Simulation summary

* Zn2MgO3 (P3m1), -3% biaxial strain in the (0001) plane: PBEsol cell length a 3.155 Å, c-axis lattice parameter 15.94 Å, calculated density 4.908 g/cm³, mean NN distance 1.949 Å, shortest Zn nearest-neighbour distance 1.953 Å, d_max from Zn to its first coordination shell 1.961 Å
* NiFe2B3 (Cmcm), -3% biaxial strain in the (001) plane: PBE cell length a 2.780 Å, unit cell dimension b 7.091 Å, c-axis lattice parameter 9.385 Å, calculated density 7.283 g/cm³, mean NN distance 1.942 Å, shortest B nearest-neighbour distance 1.821 Å
* CeTl3F6 (Fm-3m): PBEsol cell length a 9.659 Å, calculated density 6.391 g/cm³, mean NN distance 2.502 Å, shortest Ce nearest-neighbour distance 2.224 Å, d_max from Ce to its first coordination shell 2.224 Å
* Ti2LaNaO6 (P4/mmm): r²SCAN cell length a 3.866 Å, c-axis lattice parameter 7.826 Å, calculated density 5.019 g/cm³, mean NN distance 2.084 Å